First-principles data

- β-Si3N4(0001) with 6.0 NH2 and 6.0 NH per nm², band of the C-H stretch of CH3 bonded to N (mixed with the antisymmetric C-H stretch of CH3 bonded to N; the higher in wavenumber of 2 such; 2 modes per cell) at the reacting site before the step N-Hf(NH2)(NMe2)2* + NH3 → N-Hf(NH2)2(NMe2)* + HNMe2 (earlier: Hf(NMe2)4 binds at N-H and loses NMe2 as HNMe2, then NH3 replaces the grafted group's NMe2 with NH2, releasing HNMe2), 1.5 nm² cell: rev-vdW-DF2 mean length of the stretching bonds 1.101 Å
- heavily carbon-doped GaAlAs₂ (P-4m2) with 6.25% arsenic-site substitution (1.4×10²¹ cm⁻³), ordered alloy, periodic array of neutral dopants, at the undoped r2SCAN lattice, no spin-orbit coupling: TASK on r2SCAN geometries (remark: the same calculation in HSE06 missed its lab check) calculated change in the band gap on doping (between the host-like band edges) -0.074 eV